DFT results

According to GGA-PBE, the (001) MnP-type PdSi surface (Pnma) (film 12.2 angstroms in thickness) has a vacuum work function of 4.57 eV.
At the GGA-PBEsol level, a (100) film of ThNi (about 14 Å thick, with Zr for the outermost Th) shows a vacuum work function of 3.18 eV.
At the GGA-PBE level, the (100) Ag₂NiSn surface (P4/nmm) (film 6.3 angstroms in thickness) shows a vacuum work function of 4.25 eV.
At the rev-vdW-DF2 level, a (110)-oriented film of IrAl (thickness of about 11 Å, with substitution of the outermost Al by Ga) shows a vacuum work function of 5.21 eV.
At the GGA-PBEsol level, the (112̄0) Ba₂N surface (R3̄m) (film 9.8 angstroms in thickness) shows a vacuum work function of 2.18 eV.
According to r²SCAN, the (100) ordered Sc₀.₈In₀.₂N surface (C2/m) (film 4.6 angstroms in thickness) has a vacuum work function of 3.68 eV.
According to optB88-vdW, a (001)-oriented film of TaC (thickness of about 11 Å, with substitution of the outermost Ta by Hf) has a vacuum work function of 3.36 eV.
According to GGA-PBEsol, the (001) surface of YGe3 (Cmcm) (3.9 Å film) has a vacuum work function of 4.29 eV.
According to GGA-PBE, the (110) surface of MnCrGe2 (Fm-3m) (4.1 Å film) has a vacuum work function of 4.75 eV.
At the GGA-PBEsol level, the (11-20) surface of CoZnTe2 (R3m) (6.2 Å film) shows a vacuum work function of 4.91 eV.
At the GGA-PBE level, the (010) ReCoP surface (Pnma) (film 3.8 angstroms in thickness) shows a vacuum work function of 5.08 eV.
According to GGA-PBEsol, the (101̄0) HfN surface (P6₃/mmc) (film 8.2 angstroms in thickness) has a vacuum work function of 3.17 eV. When HfN (Fm-3m) is measured, the work function is 3.7 eV.
At the LDA level, the (001) KFeCl₃ surface (Pnma) (film 14.2 angstroms in thickness) shows a vacuum work function of 4.24 eV.
According to r²SCAN, the (110) CsCl-type LaHg surface (Pm3̄m) (film 8.3 angstroms in thickness) has a vacuum work function of 3.22 eV.
At the GGA-PBE level, a (010)-oriented film of TiPtSi₂ (around 13 Å in thickness, indices relative to the ordered structure's axes) shows a vacuum work function of 4.69 eV.
According to GGA-PBEsol, the (111) vacancy-ordered double perovskite Rb₂WCl₆ surface (Fm3̄m) (film 17.0 angstroms in thickness) has a vacuum work function of 3.98 eV.